According to r²SCAN, LaC₃O₆H₃ (R3m) has an energy of formation of -1.59 eV/atom.
At the PET-OMat-S (machine-learned potential) level, Pt₃Ti₂ (I4/mmm) shows an energy of formation of -0.83 eV/atom.
At the MS2 level, Sc₂SiAl (Pmma) (remark: doubtful: it includes the strain energy of another functional's geometry) shows an energy of formation of -0.47 eV/atom.
At the LDA level, Ag₃SiF₇ (Cm) (remark: doubtful: it includes the strain energy of another functional's geometry) shows an energy of formation of -2.07 eV/atom.